Crystal  Space group  Method  ΔH$_{f}$ [eV atom⁻¹]
LiSc$_{3}$O  #221  DFT (r2SCAN)  -1.2
Sr2Pd9Sb3  C2/c  DFT (r2SCAN)  -0.7
Cs2Pb2O3  Pnna  hybrid DFT (HSE06)  -1.2
Sc$_{3}$AlB$_{5}$  #189  r²SCAN+rVV10  -0.7
NiMn3N4  Pm-3m  DFT (r2SCAN)  -0.4
orthorhombic inverse perovskite Sr$_{3}$SiO  -  DFT (r2SCAN)  -1.5
MgGe$_{3}$Te$_{4}$  #221  r²SCAN+rVV10  -0.3
bismuth stannate  #19  r²SCANh  -1.6